* monoclinic Ac1 Ru1 Sn2 (space group No. 11): DFT-r2SCAN magnetization M 0.00 μB/atom
* hexagonal Au1 Ca1 Sb1 (space group No. 194): DFT-PBE magnetization M 0.00 μB/atom
* trigonal F6 Na1 Rb1 Th1 (space group No. 147): DFT-r2SCAN magnetization M 0.00 μB/atom
* orthorhombic As2 K2 Ni1 (space group No. 63): r²SCAN+rVV10 magnetization M 0.00 μB/atom
* cubic SrZrO3 (space group Pm-3m): r²SCAN+rVV10 magnetization M 0.00 μB/atom
* trigonal K1 Na1 O4 S1 (space group No. 164): DFT-r2SCAN magnetization M 0.00 μB/atom
* rhombohedral Hf7 N12 Ti4 (space group No. 166): DFT-r2SCAN magnetization M 0.00 μB/atom
* Th3P4-type Ti3N4 (space group I-43d): DFT-r2SCAN magnetization M 0.00 μB/atom